Simulation summary

formula; system; functional; remark; result
O diffusion along the coincidence interface of Cu(111) with Al-terminated wurtzite AlN(0001); 13:9 surface unit cells, twist angle 13.9°, in-plane strain in AlN of -2.2% and -2.2%; r²SCAN; "this method missed its lab check; an idealized interface"; "migration barrier of the interstitial O (along [-101]) 0.73 eV; migration barrier of the interstitial O (along [1-21]) 0.73 eV"
O diffusion along the coincidence interface of Mo(110) with two sheets of graphene; 16:22 surface unit cell match, twist angle 6.2°, graphene strain -0.1% and -2.6%; r2SCAN+rVV10; "the same calculation in r2SCAN missed its lab check; an idealized interface"; "migration barrier of the interstitial O (along [-111]) 1.79 eV; migration barrier of the interstitial O (along [1-12]) 1.79 eV"
O diffusion along the Σ9 (114)[1-10] symmetric tilt grain boundary in fcc Cu; -; GGA-PBEsol; the same calculation in r2SCAN missed its lab check; "migration barrier of the interstitial O (along [1-10]) 0.46 eV; migration barrier of the interstitial O (along [22-1]) 1.08 eV"
O diffusion along the coincidence interface of Ru(0001) with Si-terminated 3C-SiC(111); 4:3 surface unit cells, twist angle 30°, in-plane strain in SiC of 1.4% and 1.4%; RPBE; "the same calculation in r2SCAN missed its lab check; an idealized interface"; "migration barrier of the interstitial O (along [2-1-10]) 1.49 eV; migration barrier of the interstitial O (along [01-10]) 1.49 eV"